Task: estimate the DFT-HSE06 result for Mn substituting for Ga next to Sn substituting for Ga (Mn_Ga–Sn_Ga) in hexagonal gallium mononitride (charge 0, spin 5/2, about C1 symmetry, nucleus: Ga with 4 N at 1.91 to 1.96 Å, 3.19 Å from the atom with the most spin).
Answer: quadrupole coupling eQVzz/h of ⁶⁹Ga -9.27 MHz, field-gradient asymmetry η 0.27, net spin on the atom (in its Voronoi cell) 0.007 electrons, net s spin on the atom (in its PAW sphere) 0.002 electrons, net p spin on the atom (in its PAW sphere) 0.002 electrons and net d spin on the atom (in its PAW sphere) 0.002 electrons